Simulation summary

crystal & symmetry & method & remark & result \\
\hline
monoclinic In$_2$Ag$_2$GeS$_6$ & Cc & r²SCAN & signs depend on the cell's orientation & electronic term of the EO tensor element r$_{11}$ -0.65 pm/V; electronic term of the EO tensor element r$_{42}$ -0.81 pm/V; electronic term of the EO tensor element r$_{53}$ 0.63 pm/V; electronic term of the EO tensor element r$_{31}$ 0.62 pm/V; electronic term of the EO tensor element r$_{23}$ -0.86 pm/V; electronic term of the EO tensor element r$_{13}$ -0.38 pm/V \\
tetragonal MgCd$_2$ZnSe$_4$ (magnesium cadmium zinc selenide) & I$\bar{4}$ & r2SCAN and r2SCAN+rVV10 & signs depend on the cell's orientation & electronic term of the EO tensor element r$_{63}$ 2.17 pm/V; electronic term of the EO tensor element r$_{41}$ 2.20 pm/V; electronic term of the EO tensor element r$_{51}$ 0.10 pm/V; electronic term of the EO tensor element r$_{13}$ 0.10 pm/V \\
YNbRh2Bi2 & Pmn21 & r²SCAN & signs depend on the cell's orientation & electronic term of the EO tensor element r$_{51}$ -2.34 pm/V; electronic term of the EO tensor element r$_{13}$ -2.37 pm/V; electronic term of the EO tensor element r$_{42}$ 1.89 pm/V; electronic term of the EO tensor element r$_{23}$ 1.94 pm/V; electronic term of the EO tensor element r$_{33}$ 0.30 pm/V \\
MoSe2 & P-6m2 & r2SCAN and r2SCAN+rVV10 & signs depend on the cell's orientation & electronic term of the EO tensor element r$_{22}$ 0.03 pm/V \\
YCuS2 & P212121 & r²SCAN & signs depend on the cell's orientation & electronic term of the EO tensor element r$_{63}$ -0.20 pm/V; electronic term of the EO tensor element r$_{52}$ -0.20 pm/V; electronic term of the EO tensor element r$_{41}$ -0.17 pm/V \\
orthorhombic SiTe & Cmc2$_1$ & r2SCAN and r2SCAN+rVV10 & signs depend on the cell's orientation & electronic term of the EO tensor element r$_{33}$ 18.0 pm/V; electronic term of the EO tensor element r$_{23}$ 4.65 pm/V; electronic term of the EO tensor element r$_{42}$ 3.75 pm/V; electronic term of the EO tensor element r$_{51}$ 1.53 pm/V; electronic term of the EO tensor element r$_{13}$ 1.42 pm/V \\
rhombohedral CaZrS$_3$O$_{12}$ & R3c & r²SCAN & signs depend on the cell's orientation & electronic term of the EO tensor element r$_{13}$ -0.44 pm/V; electronic term of the EO tensor element r$_{22}$ -0.57 pm/V; electronic term of the EO tensor element r$_{33}$ 0.48 pm/V; electronic term of the EO tensor element r$_{51}$ -0.44 pm/V \\
BaHfSi3O9 & P-6c2 & r²SCAN & signs depend on the cell's orientation & electronic term of the EO tensor element r$_{22}$ -0.22 pm/V \\
hexagonal NaLa$_2$C$_3$O$_9$F & P$\bar{6}$m2 & r²SCAN & signs depend on the cell's orientation & electronic term of the EO tensor element r$_{22}$ -1.69 pm/V \\
orthorhombic Ga$_5$P$_3$Te$_2$S & Pmm2 & r²SCAN & signs depend on the cell's orientation & electronic term of the EO tensor element r$_{51}$ 2.69 pm/V; electronic term of the EO tensor element r$_{23}$ -3.31 pm/V; electronic term of the EO tensor element r$_{42}$ -3.45 pm/V; electronic term of the EO tensor element r$_{13}$ 2.60 pm/V; electronic term of the EO tensor element r$_{33}$ 0.46 pm/V \\
orthorhombic Sm$_3$GaO$_6$ (samarium gallium oxide) & Cmc2$_1$ & r²SCAN & signs depend on the cell's orientation & electronic term of the EO tensor element r$_{33}$ 0.54 pm/V; electronic term of the EO tensor element r$_{23}$ -0.28 pm/V; electronic term of the EO tensor element r$_{51}$ -0.35 pm/V; electronic term of the EO tensor element r$_{13}$ -0.36 pm/V; electronic term of the EO tensor element r$_{42}$ -0.27 pm/V \\
Ag3Ga2AlSe6 & I-4 & r²SCAN & signs depend on the cell's orientation & electronic term of the EO tensor element r$_{41}$ 2.60 pm/V; electronic term of the EO tensor element r$_{63}$ 2.52 pm/V; electronic term of the EO tensor element r$_{13}$ -0.46 pm/V; electronic term of the EO tensor element r$_{51}$ -0.47 pm/V \\
hexagonal SrCaP$_2$ (strontium calcium phosphide) & P$\bar{6}$2m & r2SCAN and r2SCAN+rVV10 & signs depend on the cell's orientation & electronic term of the EO tensor element r$_{11}$ -0.38 pm/V \\
Li4Be3(PO4)3Cl & P-43n & r²SCAN & signs depend on the cell's orientation & electronic term of the EO tensor element r$_{41}$ -0.32 pm/V \\
hexagonal Mg$_2$Mo$_3$O$_8$ (magnesium molybdenum oxide) & P6$_3$mc & r2SCAN and r2SCAN+U & signs depend on the cell's orientation & electronic term of the EO tensor element r$_{33}$ 8.88 pm/V; electronic term of the EO tensor element r$_{51}$ -1.50 pm/V; electronic term of the EO tensor element r$_{13}$ -0.60 pm/V \\
PbGa2O4 & Ama2 & r²SCAN & signs depend on the cell's orientation & electronic term of the EO tensor element r$_{51}$ -0.06 pm/V; electronic term of the EO tensor element r$_{33}$ -1.35 pm/V; electronic term of the EO tensor element r$_{42}$ 0.46 pm/V; electronic term of the EO tensor element r$_{13}$ -0.06 pm/V; electronic term of the EO tensor element r$_{23}$ 0.48 pm/V \\